Calculated properties

PBEsol ΔSCF on r2SCAN geometries gives Ti on Hf's site next to interstitial O in monoclinic HfO2 [P21/c] (charge 0, on the O site with 3 Hf at 2.04 to 2.14 Å, atom: Ti with 7 O at 1.89 to 2.38 Å, part of the defect) (remark: such values missed their lab check, which had only other elements) a Ti 2p core-level binding energy shift relative to substitutional Ti on the Hf site in charge state 0 of -0.04 eV.
r2SCAN+rVV10 predicts that TiO2 in the rutile structure ((110) film, +1% epitaxial strain, Imma phase) (remark: not checked against measurements; its symmetry isn't settled) has a VBM O fraction of 0.98 and a normalized projection of the CBM onto Ti atoms of 0.96.
PW6B95-D3(BJ)//ωB97X-D3(BJ) gives the gas-phase ligand exchange Rh(acac)(cod) + Al(CH3)3 → Rh(CH3)(cod) + Al(acac)(CH3)2 (acac: acetylacetonate, cod: 1,5-cyclooctadiene) (remark: not checked against measurements) an enthalpy change of the reaction at 298 K of -59.4 kJ mol⁻¹.
r2SCAN+rVV10 gives the reaction P=O + H2O → P(OH)-OH of one molecule with one P=O bond in borophosphosilicate glass with three B and two P to 14 Si (modelled as Si28B6P4O75) (at one 1.45 Å bond picked for a low transition state, with the attacked P bonded to 4 O, and the double bond's O to 1 P) (remark: the glass is a bond-switching model) a ΔZPE of reaction (vs. free molecule + bare glass) of 0.16 eV.
HSE06 on r2SCAN+rVV10 geometries predicts that Sr-doped m-HfO2 (P21/c), 3.12 cat% Sr, with 1.56% compensating O vacancies (in-plane cell vectors of the polar phase's (001) plane scaled by -2% biaxial strain, own orientation of lowest energy, one special quasi-random Hf31SrO63 cell) (remark: not checked against measurements) has a relative energy with respect to the ferroelectric Pca2_1 film of -41.2 meV per formula unit.
DD-PBE0 gives amorphous indium zinc oxide (In:Zn = 2:1 in atomic ratio) with interstitial hydrogen (structure 2, 168 atoms per cell, E_F = E_C, μ = ½E(H2)) (remark: a learned potential made the glass; not checked against measurements) a site-minimum formation energy, charge +1 of -1.39 eV and a most-stable-site formation energy (charge -1, only hydridic H counted at -1) of 0.63 eV.
r2SCAN with semicore states gives an O atom (bonded to 2 Ga and 1 Zn at 1.84 to 2.04 Å) in low-density amorphous structure of InGaZnO4 at 5.24 grams per cubic centimetre (quenched structure 5, no defects) (remark: such values missed their lab check; a learned potential made the glass; the sign means little, as η is near 1) an oxygen-17 quadrupolar coupling C_Q of 5.57 MHz.
HSE06 on r2SCAN geometries gives an O atom (bonded to 1 Ga and 2 Zn; 2.95 Å from the defect) at interstitial H (charge -1; as H on metal; nearest metals Zn at 1.6 Å, Zn at 1.8 Å, Zn at 1.9 Å, Zn at 3.3 Å and Zn at 3.4 Å) in amorphous Ga-Zn-O with Ga:Zn = 1:5 (remark: such values missed their lab check; a learned potential made the glass; usually not the lowest form at this charge) an oxygen-17 quadrupolar coupling C_Q of 5.25 MHz.
RPBE//rev-vdW-DF2 gives the reaction SiH2I2* → SiH2I* + I* on Cu(111) (remark: not checked against measurements; an adsorbate has partly split) a ΔE_rxn (species adsorbed separately) of -0.11 eV.
r2SCAN ΔSCF on r2SCAN+rVV10 geometries predicts that an O atom (bonded to H and C; donating an H bond to O) of intact adsorbed tBuCOOH on Ru(0001), with a quarter layer of O in hcp hollows (2×2) (coverage 0.99 per nm²) (remark: not checked against measurements) has a core-level O 1s binding-energy shift (relative to O bonded to H and C in gaseous tBuCOOH, after adding the adsorbate-free surface's work function) of -1.37 eV, an initial-state part of the O 1s shift (relative to O bonded to H and C in gaseous tBuCOOH, after adding the adsorbate-free surface's work function) of 1.06 eV and a final-state (screening) part of the O 1s shift (relative to O bonded to H and C in gaseous tBuCOOH, after adding the adsorbate-free surface's work function) of -2.43 eV.
ωB97M-V//r2SCAN+rVV10 predicts that the reaction O-H* + WF6 → O-WF5* + HF at a full inhibitor layer of (dimethylamino)trimethylsilane (bound by SiMe3(NMe2) + H* → SiC3H9* + C2H7N; 2.8 per nm²), less one molecule per cell, on amorphous SiO2 with 4.1 OH/nm² (supercell area of 1.45 nm²) (remark: not checked against measurements; one patch of a glass that a learned potential made; the slab has a lower form) has an E_TS − E(separated reactants) of 0.67 eV, an E_TS − E_IS, with the adsorbed state as initial state (IS) of 1.07 eV, a shift of the transition-state energy by the inhibitor, inhibited less uninhibited surface, each at its best site of 0.58 eV, an energy change of reaction from isolated reactants to adsorbed products of 0.10 eV and an energy of the separated products relative to the separated reactants of 0.09 eV.
PBEsol predicts that an anatase TiO2/ZrO2 (100) superlattice (1 and 1 cation planes in turn, stress-free, space group P21/m, the ideal anatase cell's axes, single domain at 0 K and fixed strain) (remark: the same calculation in r2SCAN+rVV10 missed its lab check) has an orientationally averaged static dielectric constant of 28.5, a zero-frequency relative permittivity along the layer normal of 22.2, an ε_a(0) of 22.5, a total (electronic + ionic) dielectric constant along b of 43.7 and a static dielectric tensor component ε_cc of 19.4.
B2GP-PLYP-D3(BJ)//ωB97X-D3(BJ) gives the gas-phase dissociative electron attachment e⁻ + TiMeCl2 → TiMeCl⁻ + Cl (remark: not checked against measurements; a ground state's spin is unsure; spin-contaminated) a thermodynamic energy threshold E_thr at 0 K of 4.06 eV.
transition-state theory on HSE06-D3(BJ)//r2SCAN+rVV10 gives the reaction AsH3(g) → AsH2* + H* (dissociative adsorption; AsH2 goes to the In atom and H to the P atom) at two top atoms that surface each other across a trough (bare In and bare P) on clean InP(110) surface (simulation cell of area 1.47 nm²) (remark: r2SCAN+rVV10 missed its lab check on barriers) a base-10 log of the elementary-step rate constant, in s⁻¹, from the adsorbed initial state at 400 °C of 10.4, a base-10 log of the elementary-step rate constant, in s⁻¹, from the adsorbed initial state at 550 °C of 10.7 and a base-10 log of the elementary-step rate constant, in s⁻¹, from the adsorbed initial state at 700 °C of 11.0.
transition-state theory on RPBE with PBEsol's prefactor predicts that a Rh self-adatom on Rh(111) with 25 at.% Cu in the outermost layer (remark: not checked against measurements; the added element's arrangement is assumed) has a surface-diffusion hop rate per path, lowest-barrier direction, 25 °C of 1.4e+06 s⁻¹, a surface-diffusion hop rate per path, lowest-barrier direction, 100 °C of 2.4e+07 s⁻¹, a surface-diffusion hop rate per path, lowest-barrier direction, 250 °C of 6.3e+08 s⁻¹ and a surface-diffusion hop rate per path, lowest-barrier direction, 400 °C of 3.8e+09 s⁻¹.
r2SCAN gives an O atom (bonded to 3 In; to 4 In without the defect; 3.55 Å from the defect) at interstitial H (charge -1; as H on metal; nearest metals In at 1.8 Å, In at 2.2 Å, In at 2.8 Å, In at 3.4 Å and In at 3.5 Å) in non-crystalline In2O3 (remark: not checked against measurements; a learned potential made the glass; usually not the lowest form at this charge; without the cell's charged background, about 0.2 eV higher per unit of positive charge; with the core hole its sign may differ) an initial-state contribution to the O 1s binding energy shift from the average over O atoms in the defect-free film of -0.13 eV and an O 1s binding energy shift in the initial-state approximation, relative to the same atom without the defect of -0.10 eV.
CCSD(T)//ωB97X-D3(BJ) gives the gas-phase dissociative electron attachment e⁻ + NbO2(OH) → NbO(OH)⁻ + O (remark: not checked against measurements; some of this molecule's thresholds have a large triples correction; a ground state's spin is unsure) a thermodynamic energy threshold E_thr at 0 K of 5.77 eV.
harmonic transition-state theory on r2SCAN+rVV10//rev-vdW-DF2 gives the reaction Sc(CH3C(O)CHC(CH2)O)(acac)* → Sc(acac)* + CH3C(O)CHC(CH2)O* on Al/Sc-terminated Al3Sc(111) (acac: acetylacetonate) (remark: the same calculation in rev-vdW-DF2 missed its lab check on barriers) a lg(k_fwd/s⁻¹) at 200 °C of -9.3, a lg(k_fwd/s⁻¹) at 300 °C of -5.4, a lg(k_fwd/s⁻¹) at 400 °C of -2.7 and a log10 of the reverse rate constant in s⁻¹ at 300 °C, per site at unit coverages of -0.1.
harmonic transition-state theory on rev-vdW-DF2 gives Mo(C6H6)(NH3)_ads → Mo(NH3)_ads + C6H6_ads on Mo2N(001) (β phase, Mo/N surface termination) (remark: this method missed its lab check on barriers) a log10 of the reverse rate constant in s⁻¹ at 300 °C, per site at unit coverages of 2.4.
r2SCAN predicts that a Zn atom (bonded to 4 O and 1 H; to 4 O without the defect; 1.88 Å from the defect) at an O vacancy holding one H (charge -1; as H on metal; the missing O was bonded to 3 In and 1 Zn; nearest metals In at 2.0 Å, In at 2.1 Å, Zn at 2.3 Å, In at 2.5 Å and Zn at 3.3 Å) in amorphous indium gallium zinc oxide with an atomic ratio of In:Ga:Zn = 2:1:1 (remark: such values missed their lab check; a learned potential made the glass; it may ionize in a larger cell; metals trap two of the electrons, and in HSE06 such forms are almost never as stable as charge +1; includes a lasting rearrangement of the glass) has a ⁶⁷Zn quadrupole coupling C_Q (eQV_zz/h) of -22.3 MHz and an asymmetry parameter of the nuclear quadrupole interaction of 0.63.
r2SCAN gives polar orthorhombic HfO2 whose cation sites are 3.12% La and 3.12% Sc, with 1.56% of the O sites vacant to compensate (fully relaxed, single Hf30LaScO63 SQS) (remark: not checked against measurements) a mean electronic dielectric constant of 4.69.
RPBE//r2SCAN+rVV10 gives the reaction AlCl* + F* + HCl(g) → AlCl2* + HF(g) at a top Al atom (originally bonded to 2 O and 2 F) on a-Al2O3 with 7.2 F/nm² (cell area 1.11 nm²) (remark: not checked against measurements; a state may be metastable; one patch of a glass that a learned potential made; the surface is metastable, as it has a lower form) a ΔE of ligand uptake of 0.24 eV.
DD-r2SCAN predicts that the O_i defect in wurtzite AlN (ground-state configuration in each charge state) (remark: the same atoms are lower as another defect; not checked against measurements) has a (+/0) donor level above the valence band of 1.59 eV, a pressure coefficient of the (+1/0) transition level relative to the valence band maximum of -8 meV/GPa and a shift per unit pressure of the (+1/0) trap depth measured from the conduction band edge, E_C − E_T of 52 meV/GPa.
PBEsol ΔSCF on r2SCAN+rVV10 geometries gives a C atom (in C6H6N; bonded to H and 2 C; one of 4 alike) of the adsorbed product of the step OH* + aniline → NHPh* + H2O on OH-terminated m-ZrO2(-111) (4.5 bridging OH nm⁻²) (adsorbate coverage of 0.75 per nm²) (remark: not checked against measurements; the product may have lower forms) a core-level C 1s binding-energy shift (relative to C bonded to H and 2 C in gaseous aniline, 1.39 and 1.40 Å from its heavy neighbours) of -1.09 eV.
PBE0-D3(BJ)//ωB97X-D3(BJ) gives the gas-phase dissociative electron attachment e⁻ + SiHClBrI → SiClBrI + H⁻ (remark: not checked against measurements) a thermodynamic energy threshold E_thr at 0 K of 2.91 eV.
PW6B95-D3(BJ)//ωB97X-D3(BJ) predicts that the reactant complex of the gas-phase oxidative addition Rh(Me-amd)(CO) + NH3 → RhH(Me-amd)(NH2)(CO) (singlet; Me-amd: N,N'-dimethylacetamidinate) (remark: not checked against measurements) has a ΔH(298 K) relative to separated reactants of -128.1 kJ mol⁻¹.
HSE06 on r2SCAN+rVV10 geometries gives 2H-WSe2 (P63/mmc) containing 2.0×10²¹ cm⁻³ substitutional As_Se defects (6.25% of Se sites) (bulk layered compound, periodic impurities in the neutral charge state, lattice vectors from r2SCAN+rVV10 before doping, SOC off) (remark: this method missed its lab check) a calculated band gap change of the undoped host at the same hole concentration in a jellium background of -0.036 eV.
ωB97M-V//ωB97X-D3(BJ) gives gaseous Ti(NMe2)2⁻ (doublet, anion of: bis(dimethylamido)titanium) an electronic energy difference E(quartet) − E(doublet) of 0.38 eV.
ωB97M-V/SMD//B3LYP-D4 with 12 explicit outer waters gives [TiF2(H2O)4]+ (solvent: water) (S = 1/2 state in an octahedral environment) a total IAO charge on the outer water molecules of 0.46 e.
r2SCAN ΔSCF on r2SCAN+rVV10 geometries predicts that a B atom (in BCl2; bonded to 2 Cl, and to N of the surface) of the adsorbed product of the step N-H* + BCl3 → N-BCl2* + HCl on β-Si3N4 (0001) with surface densities of 6.0 nm⁻² for NH2 and 6.0 nm⁻² for NH (adsorbate coverage of 0.67 per nm²) (remark: not checked against measurements; the product may have lower forms; less sure, as electrons probably drifted into a level that the hole pulls down) has a ΔE_B(B 1s) relative to B bound to 3 Cl in BCl3(g) of -3.76 eV and a B 1s final-state shift (screening part only) vs. B bonded to 3 Cl in BCl3(g) of -1.30 eV.
PBEsol on r2SCAN+rVV10 geometries gives a shorted capacitor of wurtzite Al0.67Sc0.33N (0001) between Ir(111) electrodes (8 cation planes thick, ordered alloy with zigzag chains of the rarer cation, fcc Ir strained to fit the film, abrupt single-domain model) (remark: the same calculation in HSE06 missed its lab check) a conduction-band offset from the electrode Fermi level (P away from the interface) of 1.27 eV, a Φ_n (P pointing toward the interface) of 1.69 eV, a Schottky barrier for holes Φ_Bp (P away from the contact) of 1.57 eV and an E_F − E_V at the interface that the polarisation points towards of 1.15 eV.
r2SCAN with spin–orbit coupling predicts that YZnAl [P63/mmc] (r2SCAN structure) has a product of bulk resistivity and electron mean free path for current along a, with constant mean free path of 14.4 ×10⁻¹⁶ Ω m², a (ρ₀λ)_c, constant mean free path of 18.4 ×10⁻¹⁶ Ω m² and a ρλ product (constant mean free path, from the direction-averaged conductivity) of 15.5 ×10⁻¹⁶ Ω m².